Within r2SCAN on HSE06 geometries, the Ti_Hf–Y_Zr center in ordered Hf0.5Zr0.5O2 (space group Pc) (polar orthorhombic phase, Hf and Zr in alternate (001) planes, charge 0, spin 1/2, about C1 symmetry, nucleus: Zr with 7 O at 1.98 to 2.29 Å, 3.15 Å from the atom with the most spin) (remark: hardly checked against measurements for such a metal; a lower, rearranged state exists; the isotropic part is numerically unsure by about 3 MHz; the isotropic part lacks core polarization; in a test radical the isotropic part was over 25% off the all-electron value) is found to have a ⁹¹Zr isotropic hyperfine coupling constant of 3.16 MHz.
The La_Zr–N_O center in monoclinic ZrO2 (charge +3, spin 1/2, on the O site with 3 Zr at a mean 2.09 Å, about C1 symmetry, nucleus: Zr with 7 O at 2.04 to 2.31 Å, 3.08 Å from the atom with the most spin) was studied in PBEsol on HSE06 geometries (remark: the isotropic part is numerically unsure by about 3 MHz; the isotropic part lacks core polarization), where its ⁹¹Zr isotropic hyperfine coupling constant equals -18.2 MHz.